crystal & space group & case & theory & remark & result \\
\hline
BaSbAsO$_6$ & P312, trigonal & - & TM & doubtful & harmonic mean of the directional hole effective masses 3.325 m₀ \\
titanium & P6/mmm, hexagonal & - & LDA & - & density of states within about 0.2 eV of the Fermi energy 1.044 states/eV per atom; average electron speed at the Fermi level 2.241 10⁵ m/s \\
MoNbSi$_4$ & C2/m, monoclinic & - & SevenNet-l3i5 (machine-learned potential) & without LO-TO splitting & highest optical phonon frequency at Γ 455 cm⁻¹ \\
Ti$_3$S$_3$SeTe$_2$ & P31m, trigonal & - & r²SCAN+D3(BJ) & - & volume per atom 22.4 Å³/atom \\
ZnSr$_3$ & P4/mmm, tetragonal & - & r²SCAN & - & a-axis length 4.009 Å; c-axis lattice parameter 10.43 Å; calculated density 3.251 g/cm3; mean distance to the closest neighbouring atom 3.544 Å; average distance from Sr to its 12 nearest neighbors 4.005 Å \\
GaAl$_2$CuLa & I4mm, tetragonal & +1.5% biaxial strain in the (001) plane & rMS-RPBEl & - & density of states within about 0.2 eV of the Fermi energy 0.291 states/eV per atom; strain energy E$_s$ 2.959 meV per atom; average in-plane stress (σ$_{xx}$ + σ$_{yy}$)/2 (tensile > 0) 1.767 GPa \\
PbSnAu$_2$Ag$_2$O$_4$ & C2, monoclinic & - & GGA-PBEsol & doubtful & average high-frequency dielectric constant 9.702; mean long-wavelength refractive index 3.115 \\
Al$_3$Sr$_2$Ge & Pmm2, orthorhombic & - & AM05 & - & volume per atom 26.2 Å³/atom \\
Pt5In & P-62m & -0.8% biaxial strain in the (0001) plane & HSE & - & lowest ω$_{opt}$(Γ) (< 0 if imaginary) 43.91 cm⁻¹ \\
Zn$_7$S$_2$Se$_3$Te$_2$ & R3m, rhombohedral & - & AM05 & - & harmonic mean of the directional hole effective masses 0.268 m₀ \\
Ag$_2$Ti & I4/mmm, tetragonal & - & GGA-PBEsol & - & density of states within about 0.2 eV of the Fermi energy 0.576 states/eV per atom; average electron speed at the Fermi level 2.492 10⁵ m/s; electron spin polarization in an energy window around E$_F$ 17.80 %; maximum site-projected spin moment 0.371 μB; total-energy difference E − E_P4/nmm 56.48 meV per atom \\
K$_2$SiGeH$_6$ & Pm, monoclinic & - & PBEsol+D3 & - & volume per atom 14.9 Å³/atom \\